{"compound": "NH₂NH on the (321) surface of molybdenum precovered with 10.8 fluorine atoms per nm²", "system": "1.11 nm² of surface per periodic cell", "method": "rev-vdW-DF2", "remark": "this method missed its lab check on clean surfaces", "ΔEf [NH₃(g)/H₂(g) reference] [eV]": 0.43, "E_ads − E_ads(clean surface), positive if weaker [eV]": 0.78}
{"compound": "O vacancy near the monoclinic-ZrO₂(001)/amorphous-SiO₂ interface", "system": "1.8 Å into the monoclinic ZrO2 from interface 2, at a site bonded to 3 Zr, Fermi level at the VBM of monoclinic ZrO2, against O2 molecules", "method": "r2SCAN", "remark": "one site in one model; not checked against measurements", "formation energy for a defect charge of +1 [eV]": 3.17, "formation energy for a defect charge of 0 [eV]": 6.63, "formation energy for a defect charge of -1 [eV]": 10.99}
{"compound": "NHN adsorbed on the Ir(100) surface", "method": "optB88-vdW//rev-vdW-DF2", "remark": "the same calculation in rev-vdW-DF2 missed its lab check", "ΔEf [NH₃(g)/H₂(g) reference] [eV]": 0.75}
{"compound": "gallium vacancy near the interface of SiO₂ with the two polar faces of Al₀.₂₅Ga₀.₇₅N", "system": "1.2 Å into the Al0.25Ga0.75N from interface 2, the N face, (000-1), of Al0.25Ga0.75N against SiO2, at a site bonded to 4 N, Fermi level at the VBM of Al0.25Ga0.75N, against α-Ga", "method": "HSE06", "remark": "one site in one model; the defect moves or rebonds away from this site; includes a wider rearrangement of the stack; not converged with the cell's size; a hybrid's energy for a metal is a doubtful reference; not checked against measurements", "formation energy for a defect charge of +4 [eV]": 0.83, "formation energy for a defect charge of +3 [eV]": 1.07}
{"compound": "Al(CH₃CH(CH₂)CH₃)3F* on D0₂₃-ZrAl₃(110) (Al-terminated)", "method": "r2SCAN+rVV10//rev-vdW-DF2", "remark": "the same calculation in rev-vdW-DF2 missed its lab check", "formation energy taking Al(s), CH₄(g), HF(g) and H₂(g) as the reference states [eV]": 5.11}
{"compound": "near-interfacial H_i defect in an a-ZrO₂/a-Al₂O₃ stack", "system": "site in a-ZrO₂ at 1.6 Å from interface no. 2, bound to 1 O in the +1 state and to 2 Zr in the -1 state, Fermi energy at the a-ZrO₂ valence band edge, vs. H₂ molecules", "method": "HISS", "remark": "one site in one model; its depth differs with its charge; not checked against measurements", "formation energy for a defect charge of +1 [eV]": -3.54, "formation energy for a defect charge of -1 [eV]": 4.70}
{"compound": "near-interfacial H_i defect in an a-La₂O₃/a-SiO₂ stack", "system": "amorphous SiO₂ layer, 4.2 Å away from interface 1, bonded to 1 oxygen when the charge is +1 and to 1 silicon when it is -1, Fermi level at the top of the valence band of amorphous La₂O₃, with respect to H₂ molecules", "method": "r2SCAN", "remark": "one site in one model; not checked against measurements", "formation energy for a defect charge of 0 [eV]": 2.28}
{"compound": "interstitial O₂ in amorphous Ga-Zn-O (Ga:Zn = 1:1)", "system": "EF at the conduction band minimum, O₂ gas reservoir, average for sites adjoining voids", "method": "r2SCAN", "remark": "a learned potential made the glass; not checked against measurements, and a related check on crystals missed; without dispersion", "energy of formation for charge state 0 [eV]": 0.53, "energy of formation for charge state -1 [eV]": -0.18, "energy of formation for charge state -2 [eV]": -0.83}
{"compound": "interstitial carbon close to the interface of nitridated SiO₂ on the polar faces of 4H-SiC", "system": "1.8 Å into the amorphous SiO2 from interface 1, the Si face, (0001), of 4H-SiC against nitrided SiO2, bonded to 1 C + 1 H at charge +2, bonded to 1 C + 2 Si at charge -2, Fermi level at the VBM of 4H-SiC, against graphite", "method": "r2SCAN", "remark": "one site in one model; the defect moves or rebonds away from this site; not checked against measurements", "formation energy for a defect charge of +1 [eV]": -0.04, "formation energy for a defect charge of 0 [eV]": 0.01}
{"compound": "Rh(CH2CHCHCH2)Cp adsorbed on Rh(111) precovered with 10.2 O per nm²", "system": "1.57 nm² cell", "method": "rev-vdW-DF2", "remark": "this method missed its lab check on clean surfaces", "formation energy (against Rh(CH2CHCHCH2)Cp(g)) [eV]": -1.59, "E_ads − E_ads(clean surface), positive if weaker [eV]": 1.24}
{"compound": "interstitial O in amorphous In-Zn oxide (In:Zn = 5:1)", "system": "mean over 4 sites with 3 In + 1 Zn around the defect's anion, Fermi level at the conduction band minimum, against ½O2", "method": "HSE06", "remark": "a learned potential made the glass; not checked against measurements, and a related check on crystals missed", "energy of formation for charge state -2 [eV]": -0.29}
{"compound": "Hf(CH3)Cp2 adsorbed on Si-terminated HfSi(210) (axes b < c < a)", "method": "rev-vdW-DF2", "remark": "this method missed its lab check", "ΔEf (vs. Hf(s), CH₄(g), H₂(g)) [eV]": 8.84}
{"compound": "CF₃C(O)CHC(CF)O adsorbed on Al/Cu-terminated θ-CuAl₂ (101) slab", "method": "optB88-vdW//rev-vdW-DF2", "remark": "the same calculation in rev-vdW-DF2 missed its lab check", "energy of formation from H₂O(g), CH₄(g), HF(g) and H₂(g) [eV]": 6.74}
{"compound": "CH(ads) on Mo₃Si(110) with Si termination and a precoverage of 17.7 Si/nm²", "system": "1.35 nm² of surface per periodic cell", "method": "rev-vdW-DF2", "remark": "this method missed its lab check on clean surfaces; the surface itself rearranges; an adsorbed state may be short-lived; the search may have missed a lower arrangement of the layer", "ΔEf [CH₄(g)/H₂(g) reference] [eV]": 0.94, "E_ads − E_ads(clean surface), positive if weaker [eV]": -0.35}
{"compound": "SiHCl2 adsorbed on Si-terminated CoSi2(111) precovered with 1.8 PF3 per nm²", "system": "1.12 nm² cell", "method": "optB88-vdW//rev-vdW-DF2", "remark": "the same calculation in rev-vdW-DF2 missed its lab check on clean surfaces", "formation energy referenced to gas-phase HCl, SiH₄ and H₂ [eV]": -2.64, "E_ads − E_ads(clean surface), positive if weaker [eV]": 0.01}
{"compound": "Al(CH3)2 adsorbed on Al-terminated RuAl(100) precovered with 1.9 chd per nm²", "system": "1.61 nm² cell, chd: 1,3-cyclohexadiene", "method": "r2SCAN+rVV10//rev-vdW-DF2", "remark": "the same calculation in rev-vdW-DF2 missed its lab check on clean surfaces; the program warned about an electronic state", "ΔEf (vs. Al(s), CH₄(g), H₂(g)) [eV]": 0.50}
{"compound": "O_i near the interfaces of the Hf₀.₅Zr₀.₅O₂/SiO₂/Si(001) stack", "system": "1.5 Å into the amorphous SiO2 from interface 3, the second interface of SiO2 with Hf0.5Zr0.5O2, bonded to 1 O + 1 Si at charge 0, bonded to 2 Si at charge -2, Fermi level at the VBM of Si, against O2 molecules", "method": "r2SCAN", "remark": "one site in one model; not converged with the cell's size; not checked against measurements", "formation energy for a defect charge of -1 [eV]": 0.14, "formation energy for a defect charge of -2 [eV]": -1.30}
{"compound": "O vacancy near the amorphous-Al₂O₃/bixbyite-In₂O₃(001) interface", "system": "4.8 Å into the bixbyite In2O3 from interface 2, at a site bonded to 4 In, Fermi level at the VBM of bixbyite In2O3, against O2 molecules", "method": "HSE06", "remark": "one site in one model; not converged with the cell's size; not checked against measurements", "formation energy for a defect charge of +2 [eV]": -1.05, "formation energy for a defect charge of +1 [eV]": 1.40}
{"compound": "In on Si's site near the interface of amorphous SiO2 on amorphous InGaZnO4", "system": "2.1 Å into the amorphous SiO2 from interface 2, at a site bonded to 4 O, Fermi level at the VBM of amorphous InGaZnO4, against tetragonal In and Si", "method": "HSE06", "remark": "one site in one model; includes a wider rearrangement of the stack; not converged with the cell's size; a hybrid's energy for a metal is a doubtful reference; not checked against measurements", "formation energy for a defect charge of +1 [eV]": 4.49, "formation energy for a defect charge of 0 [eV]": 5.97, "formation energy for a defect charge of -1 [eV]": 6.82}
{"compound": "interstitial F in amorphous In-Ga-Zn-O with an In:Ga:Zn atomic ratio of 4:1:1", "system": "site where it relaxes to a fluoride ion in the -1 charge state, F coordinated to two Zn (2.02, 2.14 Å) and one In (2.26 Å), Fermi level at the CBM, referenced to ½F₂", "method": "DD-PBE0", "remark": "a learned potential made the glass; not checked against measurements; one site in one model; includes a lasting rearrangement of the glass", "energy of formation for charge state -1 [eV]": -3.54}
{"compound": "atomic Ir adsorbed on Al/Ir-terminated IrAl(110) precovered with 4.9 AlCl per nm²", "system": "1.02 nm² of surface per periodic cell", "method": "RPBE//rev-vdW-DF2", "remark": "the same calculation in rev-vdW-DF2 missed its lab check on clean surfaces; the layer rearranges into a higher form than its reference, and a lower one may exist", "formation energy with solid elemental Ir as reference [eV]": -0.10, "E_ads − E_ads(clean surface), positive if weaker [eV]": -1.63}
{"compound": "niobium disilicide", "space_group": "P6₂22", "system": "neutral Si monovacancy", "method": "optB86b-vdW on r2SCAN geometries", "remark": "not checked against measurements", "E_form vs. elemental bulk Si [eV]": 2.43}
{"compound": "CH₂CCHC/Ni₂Al₃(101̄1) (Al-terminated)", "method": "rev-vdW-DF2", "remark": "this method missed its lab check", "ΔEf [CH₄(g)/H₂(g) reference] [eV]": 4.21}
{"compound": "Al(C₂H₅)Cl/NiAl(100) (Al-terminated)", "method": "optB88-vdW//rev-vdW-DF2", "remark": "the same calculation in rev-vdW-DF2 missed its lab check", "formation energy taking Al(s), CH₄(g), HCl(g) and H₂(g) as the reference states [eV]": -1.54}